DFT results

thortveitite (Sc2Si2O7) (C2/m), +2% (001) biaxial strain, out-of-plane dimension fixed; DFT-PBEsol; theoretical band gap: 4.21 eV
HfSiO4 (Cmmm); revTPSS; theoretical band gap: 1.95 eV [lab value: HfSiO4 (amorphous): band gap = 6.0 eV]
zinc blende AlP (F-43m); HSE06+D3(BJ); theoretical band gap: 2.31 eV [lab value: band gap = 2.45 eV (300 K)]
ordered HgSe0.5Te0.5 (R3m); PBE0 (remark: doubtful: the k-mesh, or the interpolation on it, may be too coarse); theoretical band gap: 0.44 eV
Hf3TiNb2N6 (P-3m1), +1.5% biaxial strain in the (0001) plane; DFT-PBEsol; theoretical band gap: 0.00 eV
ordered Hf0.5Zr0.5Si0.5Ge0.5Te4, 2D sheet; DFT-PBEsol; theoretical band gap: 0.71 eV
Ga2ZrWO8 (Amm2); DFT-HSE06; theoretical band gap: 4.86 eV
ordered W0.75Mo0.25S1.75Se0.25 (P3m1), biaxially strained by -1% in the (0001) plane; HSE06@PBE; theoretical band gap: 1.15 eV
MnV (P-6m2); DFT-PBEsol; theoretical band gap: 0.00 eV
B2NAs (C2/m), keeping the B2NP lattice; rVV10; theoretical band gap: 0.00 eV
CaRuO3 (Imma); HSEsol; theoretical band gap: 0.00 eV [lab value: CaRuO3 (Pnma): band gap = 0 eV (a metal, no gap)]
ordered TiSi0.5Ge1.5 (C2); DFT-r2SCAN; theoretical band gap: 0.00 eV